First-principles data

## Sr + Rh system (two neutral atoms in free space), projectile: Sr, target: Rh at rest, energy: lab frame, scattering: classical, potential: repulsive part, state: lowest found
scalar-relativistic r²SCAN results
remark: not checked against measurements
nuclear stopping cross section (at 185 eV): 416 eV Å²
nuclear stopping cross section (at 555 eV): 829 eV Å²
nuclear stopping cross section (at 1851 eV): 1580 eV Å²
nuclear stopping cross section (at 5554 eV): 2480 eV Å²

## Rh + Sb system (two neutral atoms in free space), projectile: Rh, target: Sb at rest, energy: lab frame, scattering: classical, potential: repulsive part, state: lowest found
scalar-relativistic r²SCAN results
remark: not checked against measurements
nuclear stopping cross section (at 185 eV): 487 eV Å²
nuclear stopping cross section (at 554 eV): 953 eV Å²
nuclear stopping cross section (at 1845 eV): 1770 eV Å²
nuclear stopping cross section (at 5535 eV): 2920 eV Å²

## an isolated pair of neutral S and La atoms, lowest electronic state found, classical scattering by the repulsive part of the potential, S striking La at rest, by laboratory energy
scalar-relativistic r²SCAN results
remark: not checked against measurements
nuclear stopping cross section (at 123 eV): 173 eV Å²
nuclear stopping cross section (at 369 eV): 311 eV Å²
nuclear stopping cross section (at 1231 eV): 508 eV Å²
nuclear stopping cross section (at 3692 eV): 738 eV Å²

## an isolated pair of neutral Ga and Ba atoms, lowest electronic state found, classical scattering by the repulsive part of the potential, Ba striking Ga at rest, by laboratory energy
scalar-relativistic r²SCAN results
remark: not checked against measurements
nuclear stopping cross section (at 297 eV): 652 eV Å²
nuclear stopping cross section (at 891 eV): 1200 eV Å²
nuclear stopping cross section (at 2970 eV): 2220 eV Å²
nuclear stopping cross section (at 8909 eV): 3500 eV Å²

## F + La system (two neutral atoms in free space), projectile: F, target: La at rest, energy: lab frame, scattering: classical, potential: repulsive part, state: lowest found
scalar-relativistic r²SCAN results
remark: not checked against measurements; the basis may hold a barely bound electron too tightly
nuclear stopping cross section (at 3410 eV): 335 eV Å²

## Cr + Ba system (two neutral atoms in free space), projectile: Cr, target: Ba at rest, energy: lab frame, scattering: classical, potential: repulsive part, state: lowest found
scalar-relativistic r²SCAN results
remark: not checked against measurements
nuclear stopping cross section (at 138 eV): 244 eV Å²
nuclear stopping cross section (at 414 eV): 458 eV Å²
nuclear stopping cross section (at 1379 eV): 819 eV Å²
nuclear stopping cross section (at 4136 eV): 1290 eV Å²

## N + Lu system (two neutral atoms in free space), projectile: Lu, target: N at rest, energy: lab frame, scattering: classical, potential: repulsive part, state: lowest found
scalar-relativistic r²SCAN results
remark: not checked against measurements
nuclear stopping cross section (at 1349 eV): 480 eV Å²
nuclear stopping cross section (at 4047 eV): 899 eV Å²
nuclear stopping cross section (at 13491 eV): 1540 eV Å²
nuclear stopping cross section (at 40474 eV): 2210 eV Å²

## Ne + Pd system (two neutral atoms in free space), projectile: Ne, target: Pd at rest, energy: lab frame, scattering: classical, potential: repulsive part, state: lowest found
scalar-relativistic r²SCAN results
remark: not checked against measurements
nuclear stopping cross section (at 119 eV): 102 eV Å²
nuclear stopping cross section (at 357 eV): 180 eV Å²
nuclear stopping cross section (at 1190 eV): 300 eV Å²
nuclear stopping cross section (at 3569 eV): 424 eV Å²

## Ca + Ti system (two neutral atoms in free space), projectile: Ti, target: Ca at rest, energy: lab frame, scattering: classical, potential: repulsive part, state: lowest found
scalar-relativistic r²SCAN results
remark: not checked against measurements
nuclear stopping cross section (at 219 eV): 364 eV Å²
nuclear stopping cross section (at 658 eV): 629 eV Å²
nuclear stopping cross section (at 2194 eV): 1050 eV Å²
nuclear stopping cross section (at 6583 eV): 1450 eV Å²

## Al + I system (two neutral atoms in free space), projectile: Al, target: I at rest, energy: lab frame, scattering: classical, potential: repulsive part, state: lowest found
scalar-relativistic r²SCAN results
remark: not checked against measurements
nuclear stopping cross section (at 121 eV): 147 eV Å²
nuclear stopping cross section (at 364 eV): 255 eV Å²
nuclear stopping cross section (at 1213 eV): 431 eV Å²
nuclear stopping cross section (at 3638 eV): 607 eV Å²

## Pd + In system (two neutral atoms in free space), projectile: In, target: Pd at rest, energy: lab frame, scattering: classical, potential: repulsive part, state: lowest found
scalar-relativistic r²SCAN results
remark: not checked against measurements
nuclear stopping cross section (at 208 eV): 550 eV Å²
nuclear stopping cross section (at 624 eV): 1070 eV Å²
nuclear stopping cross section (at 2079 eV): 1980 eV Å²
nuclear stopping cross section (at 6237 eV): 3280 eV Å²

## an isolated pair of neutral He and Ta atoms, lowest electronic state found, classical scattering by the repulsive part of the potential, He striking Ta at rest, by laboratory energy
scalar-relativistic r²SCAN results
remark: not checked against measurements
nuclear stopping cross section (at 102 eV): 7.48 eV Å²
nuclear stopping cross section (at 307 eV): 11.6 eV Å²
nuclear stopping cross section (at 1022 eV): 16.6 eV Å²
nuclear stopping cross section (at 3066 eV): 20.1 eV Å²

## free pair of neutral cobalt atoms, lowest electronic state found, classical scattering by the repulsive part of the potential, Co striking Co at rest, by laboratory energy
scalar-relativistic r²SCAN results
remark: not checked against measurements
nuclear stopping cross section (at 200 eV): 304 eV Å²
nuclear stopping cross section (at 600 eV): 572 eV Å²
nuclear stopping cross section (at 2000 eV): 1040 eV Å²
nuclear stopping cross section (at 6000 eV): 1670 eV Å²

## He + Cr system (two neutral atoms in free space), projectile: He, target: Cr at rest, energy: lab frame, scattering: classical, potential: repulsive part, state: lowest found
scalar-relativistic r²SCAN results
remark: not checked against measurements
nuclear stopping cross section (at 108 eV): 17.6 eV Å²
nuclear stopping cross section (at 323 eV): 24.5 eV Å²
nuclear stopping cross section (at 1077 eV): 31.4 eV Å²
nuclear stopping cross section (at 3231 eV): 31.0 eV Å²

## an isolated pair of neutral Si and Xe atoms, lowest electronic state found, classical scattering by the repulsive part of the potential, Si striking Xe at rest, by laboratory energy
scalar-relativistic r²SCAN results
remark: not checked against measurements
nuclear stopping cross section (at 121 eV): 163 eV Å²
nuclear stopping cross section (at 364 eV): 276 eV Å²
nuclear stopping cross section (at 1214 eV): 456 eV Å²
nuclear stopping cross section (at 3642 eV): 642 eV Å²

## Ca + Kr system (two neutral atoms in free space), projectile: Ca, target: Kr at rest, energy: lab frame, scattering: classical, potential: repulsive part, state: lowest found
scalar-relativistic r²SCAN results
remark: not checked against measurements
nuclear stopping cross section (at 148 eV): 289 eV Å²
nuclear stopping cross section (at 443 eV): 493 eV Å²
nuclear stopping cross section (at 1478 eV): 786 eV Å²
nuclear stopping cross section (at 4435 eV): 1140 eV Å²